Simulation summary

O5Ti2Zr in No. 12 by r2SCAN+U → enthalpy of formation -3.29 eV/atom
AlBe2N4P in No. 7 by r2SCAN+rVV10 → magnetic moment per atom 0.00 μ_B/atom
BiMg2 in No. 129 by the learned potential PET-MAD, at its own relaxed structure and not DFT's → MLIP-relaxed volume 25.72 Å³ per atom, MLFF-predicted E_form after MLFF relaxation -0.189 eV/atom, ΔE_MLIP vs. competing phases (all phases MLIP-relaxed) 94 meV per atom
Ni2TiSiO6 in P-1 by r2SCAN+U → mean atomic volume 10.0 Å³ per atom
Ag3Cl6Ru in No. 10 by r2SCAN+rVV10 → mean atomic volume 20.9 Å³ per atom
BFeMn(111) surface in No. 63 by r2SCAN → work function Φ 4.74 eV
Be17Cr2 in No. 166, spin-unpolarized by r2SCAN → mean atomic volume 8.2 Å³ per atom
GeRu2O7 in C2/c by r2SCAN+U → magnetic moment per atom 0.00 μ_B/atom
F7LaNb in No. 15 by r2SCAN+rVV10 → enthalpy of formation -3.82 eV/atom
AlO6ScY2 in No. 14 by r2SCAN → calculated energy gap 5.09 eV
TiO2-II in Pbcn, (221) surface by r2SCAN → surface energy γ 1.18 J/m^2; vs measured: TiO2 (rutile, P42/mnm): mean surface energy = 2.2 J/m² (calorimetry)
O12SeTe3 in No. 148 by diffusion Monte Carlo on cohesion (with LDA's fixed nodes) → diffusion Monte Carlo cohesive energy 3.13 eV/atom
C3Mg2Mn2(001) surface in No. 12 by r2SCAN → surface energy γ 1.57 J/m^2
CaFeN in No. 131 by PBEsol → shear modulus 64 GPa, Young's modulus 158 GPa
Ca3CuOsO6 in R-3c by HSE06 → calculated energy gap 2.14 eV
BiCdNa in No. 216 by vdW-DF-cx → enthalpy of formation -0.18 eV/atom